Computed values

rutile TiO$_2$ with 1 Ti replaced by Ga and 1 O by Cl in a supercell of 8 formula units, lowest arrangement found, stress-free, space group Cm, the ideal rutile cell's axes a ≤ b by DFT (LDA) (remark: not checked against measurements; the cell is polar, so this may be a frozen ferroelectric's response; undoped rutile TiO2 comes out much too soft; includes local shifts around the defects) => ionic polarization from formal charges 19.9 μC/cm²
4-formula-unit perovskite SrTiO$_3$ cell containing 1 Mg and 2 Ta in place of Ti atoms, lowest arrangement found, stress-free, space group P-1, pseudocubic axes a ≤ b ≤ c by r²SCAN+rVV10 (remark: not checked against measurements; its symmetry isn't settled; omits the quantum motion that keeps real SrTiO3 non-polar; includes local shifts around the defects) => ionic polarization from formal charges 0.0 μC/cm²